First-principles data

| formula | symmetry | method | result |
|---|---|---|---|
| Nb₂S | P4/nmm | r²SCAN+rVV10 | mean Bader charge (Nb) 0.58 e; mean Bader charge (S) -1.15 e |
| CeCmBr6 | Amm2 | HSE | calculated band gap 3.82 eV |
| Mo₃Ru₂N | P4₁32 | r²SCAN | reflectance (450 nm) 65 %; reflectance (550 nm) 66 %; reflectance (633 nm) 67 %; reflectance (650 nm) 66 % |
| Ca₂AlGe₂ | P4/mbm | r²SCAN | interband ε2 (0.5 eV) 23; interband ε2 (0.75 eV) 12; interband ε2 (1 eV) 21; interband ε2 (1.25 eV) 28; interband ε2 (1.5 eV) 17; interband ε2 (2 eV) 21 |
| CrCu₃Au₁₂ | P4/mmm | r²SCAN+SOC | magnetic anisotropy constant 0.20 MJ/m³; magnetic anisotropy energy 0.32 meV per magnetic atom; spin magnetisation 0.19 T |
| MgGaAlSe4 | I-4 | HSE | calculated band gap 3.37 eV |
| La₂Rh₄AuGe₃ | P-4m2 | r²SCAN | colour CIELAB (L*) 77; colour CIELAB (a*) 0.00; colour CIELAB (b*) 2; colour CIELAB (C*) 2 |
| Na₂CaNiF₆ | P2₁/c | r²SCAN+U | Curie Weiss temperature -0.12 K |
| Y₃Mg₃Ir₂Au | P-62m | r²SCAN | shear modulus 33.3 GPa; Young's modulus 89.0 GPa; Poisson ratio 0.34; density 8.06 g/cm³; hydrostatic bulk modulus 91.7 GPa; universal anisotropy index 0.11 |
| Li2NiMn2O6 | Cmce | r²SCAN+U | quadrupole coupling size (Ni) 13.7 MHz; highest NQR line (Ni) 6.88 MHz; field gradient Vzz (Mn) 2.45 ×10²¹ V/m²; field gradient's asymmetry (Mn) 0.38; quadrupole coupling size (Mn) 19.5 MHz; highest NQR line (Mn) 5.71 MHz |
| Rb₂K₂HgAs₂ | R-3m | r²SCAN+SOC | valence spin splitting 0.00 meV; valence spin splitting coefficient α 0.00 eV Å; conduction spin splitting 0.00 meV; conduction spin splitting coefficient α 0.00 eV Å |
| Rb₂KNpO₅ | Immm | r²SCAN shifted to the HSE06 gap | refractive index at long wavelengths 1.83; electronic permittivity 3.36; refractive index at 589 nm 1.89; birefringence at long wavelengths 0.037; birefringence at 589 nm 0.023; Abbe number 20 |
| CoNi₅Zn₆ | Cmmm | r²SCAN | calculated band gap 0.00 eV |
| RbBr·H₂O | Pmma | HSE | calculated band gap 5.58 eV |
| InAlMoO6 | P42nm | r²SCAN | elastic constant (C11) 282 GPa; elastic constant (C12) 185 GPa; elastic constant (C13) 138 GPa; elastic constant (C33) 422 GPa; elastic constant (C44) 84.8 GPa; elastic constant (C66) 188 GPa |
| Ba₃Po₂Se | P-3m1 | r²SCAN shifted to the HSE06 gap+SOC | calculated onset above band gap 0.57 eV; onset of direct absorption at 10 per μm 2.60 eV; direct absorption at 589 nm 4.5 per μm; efficiency of an ideal solar cell 0.5 μm thick by direct absorption 14.9 % |
| C8H3Cl2CuNO4 | P21/c | r²SCAN+rVV10 | electron density of states mass 22 m_e; effective density of conduction states at 300 K 2.7e+21 per cm³; distance to the next conduction band of its spin 0.00 eV; hole mass 6.2 m_e; hole density of states mass 4.8 m_e; effective density of valence states at 300 K 2.6e+20 per cm³ |
| HfMnRh₂ | P4/mmm | r²SCAN+SOC | magnetic anisotropy constant -0.68 MJ/m³; magnetic anisotropy energy -0.26 meV per magnetic atom; spin magnetisation 0.89 T |
| ScV₂ | I4/mmm | r²SCAN | states at the Fermi level 1.27 per eV per atom |
| K₄NaZn₃F₁₂ | Im-3m | HSE | calculated gap of one spin 7.73 eV |
| Ca₂Ag₂Au₃ | C2/m | r²SCAN | reflectance (450 nm) 60 %; reflectance (550 nm) 68 %; reflectance (633 nm) 70 %; reflectance (650 nm) 71 % |
| Co2Pd2AsP | P4mm | r²SCAN | bulk modulus 181 GPa |
| RbK2US4 | P2/m | r²SCAN+rVV10 shifted to the HSE06 gap | refractive index at long wavelengths 2.09; electronic permittivity 4.36; refractive index at 589 nm 2.22; birefringence at long wavelengths 0.229; birefringence at 589 nm 0.295; onset of direct absorption at 1 per μm 2.71 eV |
| PbIn₂NpCl₈ | P2/m | r²SCAN+rVV10 | hole mass within layers 1.7 m_e; hole density of states mass 2.7 m_e; effective density of valence states at 300 K 1.1e+20 per cm³; distance to the next valence band of its spin 0.06 eV; distance to the valence top of the other spin 0.06 eV |
| La₆IrP₂Se₃ | C2/m | r²SCAN+rVV10 | bulk modulus 74 GPa |
| MoCoPt₆ | C2/m | r²SCAN+SOC | magnetic anisotropy constant 2.07 MJ/m³; magnetic anisotropy energy 1.5 meV per magnetic atom; magnetic anisotropy field 23 T; magnetic hardness parameter 7.01; bound on the energy product 11 kJ/m³; spin magnetisation 0.23 T |
| C₂H₁₀CdCl₄N₂ | P2₁/c | r²SCAN+rVV10 | electrons per atom (filled shells, N 2p) 3.9; band centre from the valence band top (filled shells, N 2p) -7.37 eV; electrons per atom (filled shells, H 1s) 0.5; band centre from the valence band top (filled shells, H 1s) -6.15 eV; electrons per atom (filled shells, Cd 4d) 10; band centre from the valence band top (filled shells, Cd 4d) -6.54 eV |
| ordered Ba₀.₇₅Sr₀.₂₅In | P4/mmm | r²SCAN | shear modulus 17.6 GPa; Young's modulus 42.5 GPa; Poisson ratio 0.21; density 5.25 g/cm³; hydrostatic bulk modulus 24.1 GPa; universal anisotropy index 0.52 |
| BaSrCu3AmO7 | Pmm2 | r²SCAN | calculated band gap with spin-orbit coupling 0.00 eV |
| Na₄AgPd₃O₈ | C2/m | r²SCAN | largest spin moment within a sphere 0.39 μB |
| Ca₂Pt₄AgSn₃ | P-4m2 | r²SCAN | width of hyperbolic range 0.00 eV; mean interband ε2 from 800 to 2500 nm 33 |
| Pt₂Ga₂Al | P-3m1 | r²SCAN | mean Bader charge (Pt) -1.78 e; mean Bader charge (Ga) 0.73 e; mean Bader charge (Al) 2.10 e |